DFT results

calcium tin phosphide Ca2SnP2 in Cmc2_1, orthorhombic
functional: mBEEF
effective mass of electrons: 3.69 m_e

ordered CaC2N2Se0.5S1.5 in P1, triclinic
functional: GGA-PBEsol
remark: doubtful
effective mass of electrons: 1.26 m_e

KMgRbSe4Zn2 in Cm, monoclinic
functional: GGA-PBEsol
effective mass of electrons: 0.19 m_e

Rb2YH5 in I4mm
functional: r²SCAN
remark: doubtful: it relaxed to a cell whose proportions differ from the given one's by over 8%
effective mass of electrons: 1.60 m_e

strontium calcium magnesium arsenide SrCaMgAs2 in Cmc2_1, orthorhombic
functional: HSE06
effective mass of electrons: 0.32 m_e

Au2GeS3 in Cmc2_1, orthorhombic
functional: LDA
effective mass of electrons: 0.46 m_e

La3SSe2Te3Tl3 in Cm, monoclinic
functional: MS0
remark: doubtful
effective mass of electrons: 1.27 m_e

AgGaP2SSe5 in P1, triclinic
functional: HLE17
effective mass of electrons: 0.31 m_e

Y2Sc2GaN5 in Immm
functional: r²SCAN
effective mass of electrons: 0.34 m_e

Be3F4H4Mg in C2, monoclinic
functional: mTASK
effective mass of electrons: 0.81 m_e

PrSeF in P4/nmm
functional: HSE06
effective mass of electrons: 0.38 m_e

ordered KSe0.75S0.25 in P3m1, trigonal
functional: r2SCAN+D3(BJ)
effective mass of electrons: 0.56 m_e

AsBaClSr in R3m, rhombohedral
functional: TASK
effective mass of electrons: 0.49 m_e

cesium magnesium zinc phosphide CsMgZn3P3 in Pmm2, orthorhombic
functional: HSE06
effective mass of electrons: 0.26 m_e

Li2TlSbO4 in I-42m
functional: GGA-PBEsol
effective mass of electrons: 0.97 m_e

LiLa2AgO2Se2 in P-4m2
functional: WC
effective mass of electrons: 0.27 m_e

Y2SeH4 in R-3m
functional: GGA-PBEsol
effective mass of electrons: 0.51 m_e

CaCs2O8S2 in R-3m, rhombohedral
functional: TASK
remark: doubtful
effective mass of electrons: 2.29 m_e

P2OS2 in Cmc21
functional: r2SCAN+D3(BJ)
effective mass of electrons: 0.38 m_e

ordered Ca2CdSb0.5As0.5Bi in Cm, monoclinic
functional: r²SCAN
effective mass of electrons: 0.32 m_e

CdHg2Zn2S5 in Imm2
functional: r²SCAN
effective mass of electrons: 0.12 m_e

strontium calcium selenide SrCa2Se3 in P-3m1, trigonal
functional: OFR2
effective mass of electrons: 0.39 m_e

C4Si3Ti in R3m, rhombohedral
functional: GGA-PBEsol
effective mass of electrons: 0.87 m_e

AsBiCs4P2Sr4 in I4mm, tetragonal
functional: mBEEF
effective mass of electrons: 0.27 m_e